Task: estimate the ωB97M-V/SMD//B3LYP-D4 with no outer waters result for aqueous [Hg(C2H4NO2)2(H2O)2] (distorted octahedral, singlet, ligand bound by 2 amine N and 2 carboxyl O; ligand, in any protonation state: glycinate).
Answer: WBI of the Hg–N bond to the ligand's amino group 0.33 and Hg–O(carboxyl) Wiberg bond index 0.06